Q: What does optB88-vdW//rev-vdW-DF2 give for the reaction AlH(iPr-amd)* → AlH* + iPr-amd* on Al-terminated NiAl(100) (iPr-amd: N,N'-diisopropylacetamidinate) (remark: this method puts whole depositions too far uphill)?
A: The reaction energy for separately adsorbed reactants and products is -0.31 eV.

Q: What does DD-PBE0 on HSE06 geometries give for the Li(Ga)–H(i) pair in beta-Ga2O3 in C2/m, #12 (charge 0, spin 1/2, on the Ga site with 4 O at a mean 1.84 Å, about C1 symmetry, nucleus: Ga with 4 O at 1.82 to 1.86 Å, 3.3 Å from the atom with the most spin) (remark: the isotropic part lacks core polarization)?
A: The isotropic hf interaction constant a of ⁶⁹Ga is -15.5 MHz and the ⁶⁹Ga anisotropic hyperfine parameter b (A∥ = a + 2b) is 0.47 MHz.

Q: What does HSE06 on r2SCAN+rVV10 geometries give for wurtzite Al0.75Sc0.25N with Si on 4.17% of the cation sites and C on 4.17% of the anion sites (stress-free, one quasi-random Al34Sc12Si2C2N46 cell, lowest unconstrained path found for polarization reversal in 48 formula units) (remark: not checked against measurements)?
A: The activation barrier for ferroelectric switching is 82.8 meV per formula unit.

Task: estimate the r2SCAN+rVV10 result for non-polar orthorhombic (Pbcn) HfO2 with Ti on 6.25% of the cation sites (clamped to the polar phase's (001) plane at +1% biaxial strain, in its own lowest orientation, one quasi-random Hf30Ti2O64 cell) (remark: not checked against measurements).
Answer: shortest axis of the pseudocubic unit cell 5.048 angstrom, intermediate pseudocubic lattice parameter 5.274 angstrom and longest pseudocubic lattice parameter 5.549 angstrom

Task: estimate the rev-vdW-DF2 result for the O-transfer step from adsorbed CCCHO to the Ir(100) surface, CCCHO* → CHCC* + O* (remark: not checked against measurements).
Answer: reaction energy for separately adsorbed reactants and products 0.39 eV

Q: What does r2SCAN give for Cl diffusion along the coincidence interface of Cu(111) with N-terminated wurtzite AlN(000-1) (near-coincidence 13:9 cell, rotated through 13.9°, AlN layer under -2.2% and -2.2% in-plane strain) (remark: this method missed its lab check; an idealized interface; the cell's two interfaces act on each other across the thin layer)?
A: The Arrhenius activation energy for diffusion along [-101], including any point-defect formation term is 0.72 eV, the Arrhenius activation energy for diffusion along [1-21], including any point-defect formation term is 0.72 eV, the activation energy difference relative to bulk diffusion, along the easiest direction is -0.72 eV and the lowest grain-boundary diffusion activation energy relative to bulk, including the segregation energy is -2.30 eV.

Q: What does rev-vdW-DF2 give for CH3N(CH3)CHCH on the Co/Si-terminated (110) surface of CoSi2?
A: The shortest C–Si bond length between adsorbate and surface is 1.86 angstrom, the shortest C–Co bond length between adsorbate and surface is 2.10 angstrom, the carbon–carbon bond length in the adsorbate is 1.41 angstrom and the longest C-N bond length in the adsorbate is 1.46 angstrom.

Q: What does r2SCAN + T-matrix give for Zn on Si's site in beta-Si3N4 in P63/m (neutral, 2 unpaired electrons) (remark: not checked against measurements; leaves out scattering by the defect's spin or reorientation; this method makes the pure crystal's conductivity far too high; the force constants are rough; sensitive to a small gap between the defect's levels)?
A: The lowest-lying phonon scattering resonance frequency, phase-shift derived, sharp or broad is 4.2 THz.

Task: estimate the HSE06 result for the O(i)–O(i) pair in bixbyite O3Y2 (charge -1, spin 1/2, about C1 symmetry, nucleus: O with 1 O at 2.22 Å and 4 Y at 2.26 to 2.39 Å, part of the defect and with the most spin) (remark: this charge is never the stable one).
Answer: smallest-magnitude principal value of the ¹⁷O hyperfine tensor 25.5 MHz, intermediate-magnitude principal value of the ¹⁷O hyperfine tensor 26.6 MHz, principal component of A(¹⁷O) with the largest absolute value -242 MHz and core-polarisation term of the isotropic ¹⁷O HFCC 76.2 MHz

Q: What does r2SCAN give for an O atom (bonded to 1 In, 1 Ga and 1 Zn; 2.50 Å from the defect) at an O vacancy with one H 2.2 Å away (charge -1; as H on metal; the missing O was bonded to 2 In and 2 Ga; the metals nearest to the vacant site are In at 1.5 Å, Zn at 1.7 Å, In at 2.3 Å, Ga at 2.8 Å and Ga at 3.7 Å) in amorphous multicomponent oxide with In, Ga and Zn cations in a mole ratio of 4:2:3 (remark: not checked against measurements; a learned potential made the glass; metals trap two of the electrons, and in HSE06 such forms are almost never as stable as charge +1; without the cell's charged background, about 0.2 eV higher per unit of positive charge; with the core hole its sign may differ)?
A: The initial-state O 1s core-level binding energy shift relative to the O average in the defect-free film is -0.05 eV and the initial-state contribution to the O 1s binding energy shift, referenced to the same atom with no defect present is 0.37 eV.

Task: estimate the r2SCAN ΔSCF result for an amorphous multicomponent oxide with In, Ga and Zn cations in a mole ratio of 2:1:3 (pristine structure) (remark: such values missed their lab check; a learned potential made the glass).
Answer: ΔΔE_B(O 1s − Ga 2p), site mean, relative to crystalline β-Ga2O3, averaged over 7 quenched samples -0.36 eV, shift of the mean binding-energy separation E_B(O 1s) − E_B(Ga 2p) from its crystalline β-Ga2O3 value, lowest of 7 quenched samples -0.56 eV, Δ⟨BE(O 1s) − BE(Ga 2p)⟩ vs crystalline β-Ga2O3, max over 7 quenched samples -0.22 eV, run-to-run scatter (1σ, 7 melt-quench runs) of the change in average ΔE_B(O 1s − Ga 2p) 0.13 eV, average over 7 quenched samples of the change in the mean O 1s less In 3d binding-energy difference relative to crystalline In2O3 0.05 eV and minimum over 7 quenched samples of the change in the average O 1s minus In 3d binding-energy separation relative to crystalline In2O3 -0.07 eV

Task: estimate the PBE0-D3(BJ) on r2SCAN+rVV10 geometries result for the reaction Si-O + H2 → Si-H + H-O of one molecule with one Si-O bond in a-SiO2 (normal density, bond-switching model) (for one 1.64 Å Si–O bond selected for low product energy, attacked Si coordinated by 4 O, leaving O by 2 Si, Si–O–Si angle 143°) (remark: the same calculation in r2SCAN+rVV10 missed its lab check on reaction energies; the glass is a bond-switching model).
Answer: overall reaction energy from the free gas molecule and guest-free glass to the product (negative if downhill) 0.12 eV

Q: What does r2SCAN+rVV10 give for the reaction GeH2* → Ge* + H2(g) (elimination from an adsorbed fragment; the group's H leaves with one of its own H atoms) bridging neighbouring atoms of two dimers in one row (Ge and Ge) on otherwise H-passivated Ge(001)-2×1 surface (periodic surface cell, 2.56 nm²)?
A: The R(H-H) in the transition-state geometry, new bond is 1.24 angstrom, the R(Ge-H) in the transition-state geometry, shorter of the two bonds broken is 1.63 angstrom, the transition-state interatomic distance of the Ge–H bond broken in the reaction, larger of two values is 1.69 angstrom and the lower-bound estimate of the transition structure's imaginary frequency is 1178 cm^-1.

Q: What does harmonic transition-state theory on optB88-vdW//rev-vdW-DF2 give for the conversion of adsorbed CH3CH2I to adsorbed CH3CHI plus adsorbed hydrogen on Ru(0001) covered beforehand by 1.3 DMPD per nm² (1.59 nm² cell, dmpd: 2,4-dimethylpentadienyl) (remark: the same calculation in rev-vdW-DF2 missed its lab check on clean surfaces' barriers; any barrier to entering the layer is left out; only an estimate, as no saddle converged; further bonds break past the saddle)?
A: The log10 of the reactive sticking probability at 300 °C, assuming no blocking by the layer is -0.3.

Q: What does PBEsol on r2SCAN+rVV10 geometries give for a short-circuited TiB2(0001)/Ga0.67Sc0.33N(0001)/TiB2(0001) capacitor with a wurtzite film and B-terminated electrodes (film of 8 cation planes, ordered alloy, rarer cation arranged in zigzag chains, TiB2 in the AlB2 structure strained in-plane to the film, one polarization domain) (remark: the same calculation in r2SCAN+rVV10 missed its lab check; the electrode is strained by up to 5.3%; an electrode reconstructed; an interface reacted; includes any change in the interface's bonding)?
A: The switching-induced shift of the electron injection barrier (P away from minus toward the electrode) is -0.86 eV.

Task: estimate the DD-PBE0 on HSE06 geometries result for the F(O)–Sc(Mg) pair in MgO in Fm-3m, #225 (charge +1, spin 1/2, about C2v symmetry, nucleus: Mg with 6 O at 2.10 to 2.13 Å, 2.97 Å from the atom with the most spin, mean of 2 alike) (remark: the isotropic part lacks core polarization).
Answer: isotropic part of the ²⁵Mg hyperfine tensor 0.68 MHz and ²⁵Mg axial hyperfine parameter b (A∥ = a + 2b) -0.20 MHz